Calculated properties

| Crystal | Symmetry | System | Method | Remark | Result |
|---|---|---|---|---|---|
| divanadium nitride (V2N) | P-31m | interstitial Mn diffusion | r2SCAN | - | Bader charge on Mn at the saddle point -0.29 e; m_Mn at the TS 0.53 Bohr magnetons; saddle-point relaxation volume 11.6 Å³; closest Mn-V contact in the saddle-point configuration 1.94 Å; closest Mn-N contact in the saddle-point configuration 2.08 Å |
| amorphous InGaZnO4 with 6.9 OH per nm² | - | band of the torsion of OH bonded to Ga (one mode per cell) at the reacting site before the step O-H* + HfCl4 → O-HfCl3* + HCl, 1.2 nm² cell | PBEsol | not checked against measurements; one small patch, and a learned potential made the glass; rough, from few k-points | integrated IR absorption intensity per cell, summed over both in-plane polarisations 120 km/mol |
| a-InGaZnO (In:Ga:Zn = 1:1:4) | - | O atom (bonded to 1 Ga and 3 Zn; 2.76 Å from the defect) at an O vacancy (charge +2; the missing O was bonded to 1 Ga and 2 Zn; nearest metals Zn at 2.1 Å, Zn at 2.3 Å, Ga at 2.9 Å, Zn at 3.1 Å and Zn at 3.2 Å) | r2SCAN | such values missed their lab check; a learned potential made the glass | C_Q (e²qQ/h) of ¹⁷O 3.82 MHz; η_Q 0.30 |
| polar orthorhombic (Pca21) Hf0.5Zr0.5O2 with Gd on 6.25% of the cation sites, Ti on 3.12% of the cation sites and compensating vacancies on 1.56% of the O sites | - | stress-free, one quasi-random Zr15Hf14Gd2TiO63 cell | PBEsol | not checked against measurements | ε_∞ (mean) 5.32 |
| α-Al2O3 | R-3c | Tc on Al's site, net spin 1 μB at charge -1 and 0 μB at charge -2 | DD-r2SCAN | a lower electronic state was found; such barriers missed their lab check, and real ones can be far lower | electron capture barrier E_b (classical, CCD, initial charge state q = -1) 0.17 eV; Marcus activation energy for electron capture by the defect in charge state -1 0.13 eV |
| Si(100)-(2×1), with one I on each dimer atom | - | etch step (*Si)2(*SiI)SiI + I(g) → Si-I-Si, with the radical bridging the two atoms whose bond has parted (I• breaking the Si-Si back bond), 1.18 nm² cell | r2SCAN+rVV10 | not checked against measurements; includes the strain of a crowded layer; other bonds change too; the product isn't quite the equation's; without the halogen atom's spin-orbit coupling | reaction energy relative to the separated reactants, at the most favorable site found 0.80 eV |
| sellaite (magnesium fluoride) | - | Ni interstitial | r2SCAN with HSE06 band edges | a lower state may be missing; less sure for a partly filled d or f shell; an unsure finite-size correction; the host's gap may be too narrow | trap level E_t − E_v (+2/+1) 5.03 eV; trap depth E_c − E_t (+2/+1) 4.44 eV |
| pristine AlN(10-10) | - | ordered monolayer of the carboxylic acid C7H6O2 (R-COOH → RCOO* + H*, R = phenyl, H* on a surface anion), 2.59 molecules per nm², 2 per cell | rev-vdW-DF2 | this kind of calculation missed its lab check | monolayer height, measured from the uncoated surface's highest atom to the molecules' highest atom with H omitted 5.3 Å |
| a-InGaZnO (In:Ga:Zn = 1:3:6) | - | O atom (bonded to 1 In and 3 Zn; 3.11 Å from the defect) at interstitial H (charge -1; as H on metal; nearest metals Zn at 1.7 Å, Zn at 1.7 Å, Ga at 2.9 Å, Zn at 3.1 Å and Ga at 3.4 Å) | r2SCAN | not checked against measurements; a learned potential made the glass; usually not the lowest form at this charge; without the cell's charged background, about 0.2 eV higher per unit of positive charge; with the core hole its sign may differ | O 1s BE shift (initial state only) vs. mean O BE of the defect-free film -0.21 eV; change in the atom's initial-state O 1s binding energy on introducing the defect 0.37 eV |
| sphalerite-structure ZnO:(Li,Y) with 16.7 at.% Li and 16.7 at.% Y relative to all cations | - | stress-free, one quasi-random Zn32Li8Y8O48 cell | r2SCAN+rVV10 | - | average Bader charge of Zn 1.26 e; average Bader charge of Y 2.14 e; average Bader charge of Li 0.89 e; average Bader charge of O -1.34 e |
| surface reaction Mo(NH3)(CO)4(ads) → Mo(NH2)(CO)4(ads) + H(ads) on the Mo/N-terminated (001) plane of β-Mo2N | - | - | harmonic transition-state theory on optB88-vdW//rev-vdW-DF2 | the same calculation in rev-vdW-DF2 missed its lab check on barriers; a ligand is bound by another atom than usual | log10 k_b (s⁻¹ per site, unit coverages) at 300 °C -1.3 |
| the reaction Si3H8* → SiH3SiH2* + SiH3* on Si-terminated CoSi2(111) precovered with 3.6 CO per nm² | - | 1.12 nm² cell | harmonic transition-state theory on r2SCAN+rVV10//rev-vdW-DF2 | the same calculation in rev-vdW-DF2 missed its lab check on clean surfaces' barriers; an adsorbed state may be short-lived | log10 k_b (s⁻¹ per site, unit coverages) at 300 °C -5.7 |
| pristine GaN(10-10) | - | ordered monolayer of the amine C12H27N (R-NH2 → RNH2*, R = dodecyl) | r2SCAN+rVV10 on rev-vdW-DF2 geometries | this kind of calculation missed its lab check; at one density or more, protons moved, so the layer isn't quite the equation's product | most stable coverage by energy per molecule (among 2.43, 3.04 and 4.06) 3.04 molecules/nm² |
| WN | Pm-3m | Os on W's site | r2SCAN | - | Os Bader charge 0.73 e; atomic magnetic moment of osmium 0 Bohr magnetons; trace of the relaxation volume tensor -1.2 Å³; closest Os-N contact 2.00 Å |
| decomposition of surface-bound HCOOH to surface-bound COOH and H on Mo(110) with 2.7 coadsorbed CH2CHCH2 per nm² | - | 1.12 nm² cell | RPBE//rev-vdW-DF2 | not checked against measurements | reaction energy for separately adsorbed reactants and products -0.70 eV |
| C diffusion along the Σ19 (331)[1-10] symmetric tilt grain boundary in fcc Cu | - | - | r2SCAN | this method missed its lab check | E_seg relative to the most stable bulk Cu site (negative = bound) -0.95 eV |
| freestanding MoSe2 monolayer with adsorbed CH4 | - | coverage 0.66 per nm², intact | r2SCAN+rVV10 | - | E_def(surface) 0.00 eV; energy cost of distorting the adsorbate from its free geometry to its adsorbed geometry 0.00 eV; interaction energy of the deformed adsorbate and surface -0.12 eV; E_ads,nl (nonlocal dispersion part of the adsorption energy) -0.09 eV; ΔZPE_ads 0.02 eV; harmonic wavenumber of the highest-frequency adsorbate mode 3143 cm⁻¹ |
| tetragonal (P42/nmc) Hf0.5Zr0.5O2 with Ga on 3.12% of the cation sites and P on 3.12% of the cation sites | - | stress-free, one quasi-random Hf15Zr15GaPO64 cell | r2SCAN+rVV10 | - | effective coordination of P atoms 4.0; average bond distance of P to its bonded neighbors 1.564 Å; effective coordination of O atoms 3.1; average bond distance of O to its bonded neighbors 2.092 Å |
| amorphous In-Ga-Zn oxide (In:Ga:Zn = 2:1:3) | - | O atom (bonded to 4 In; 3.74 Å from the defect) at interstitial H (charge +1; as a hydroxyl; nearest metals In at 2.5 Å, Zn at 2.6 Å, In at 2.6 Å, Zn at 2.7 Å and Zn at 2.8 Å) | r2SCAN | such values missed their lab check; a learned potential made the glass | C_Q (e²qQ/h) of ¹⁷O -1.37 MHz; η_Q 0.82 |
| cubic diamond (carbon) | - | H interstitial paired with a substitutional Mg atom, charge 0, spin 1/2, about Cs symmetry, nucleus: Mg with 1 H at 1.56 Å and 10 C at 1.80 to 2.49 Å, part of the defect, 1.8 Å from the atom with the most spin | HSE06 | - | N↑ − N↓ in the atom's Voronoi cell 0.052 electrons; atomic s spin population ρ_s (PAW sphere) -0.006 electrons; spin-up minus spin-down p occupation in the atom's PAW sphere 0.040 electrons; d-orbital spin population in the atom's PAW sphere 0.020 electrons |
| SiO2(101) surface (α-cristobalite) bearing 4.9 OH/nm² as single silanols | - | reaction O-SbCl2* + H → O-SbCl* + HCl (ligand's removal by a hydrogen atom; following O-H* + SbCl3 → O-SbCl2* + HCl; the grafted Sb is bonded to one O of the surface), 1.63 nm² cell | rev-vdW-DF2//r2SCAN+rVV10 | not checked against measurements | surface reaction barrier from the adsorbed reactant, E_act -0.03 eV; E_TS − E(separated reactants) -0.13 eV; barrier for the back reaction of the adsorbed products 1.00 eV; maximum uphill energy along the full pathway through desorption, from any state to any later one 0.38 eV |
| substrate-free HfO2 film with a thickness of 5 cation layers, cut parallel to the (111) plane of the polar Pca21 crystal | - | polar axis c, 1×2 cell, with 3 × (OH⁻ added on the positive face and H⁺ added on the negative face) per 90 Å² cell | r2SCAN on r2SCAN+rVV10 geometries | not checked against measurements; sensitive to the arrangement of H | difference in vacuum energy level, positively poled face minus negatively poled face 1.00 eV |
| WC | P-6m2 | Cd migration by the vacancy mechanism, on W's site, paired with a vacancy of W | RPBE on r2SCAN geometries | not checked against measurements; activation energies built on it missed their lab check | E_m in the (001) plane 4.20 eV; upper bound on the barrier to 3D long-range migration, E_m 4.22 eV; E_saddle,max (solute hops) − E_min (solute–vacancy pair) 2.01 eV |
| decomposition of surface-bound SiH2SiH2 to 2 surface-bound SiH2 fragments on silicon/titanium-terminated Ti5Si3(0001) | - | - | harmonic transition-state theory on rev-vdW-DF2 | this method missed its lab check on barriers; the program warned about an electronic state | log₁₀ of the forward rate constant k_f (s⁻¹) at 200 °C 5.5; log₁₀ of the forward rate constant k_f (s⁻¹) at 300 °C 6.8; log₁₀ of the forward rate constant k_f (s⁻¹) at 400 °C 7.8; log10 k_b (s⁻¹ per site, unit coverages) at 300 °C 1.6 |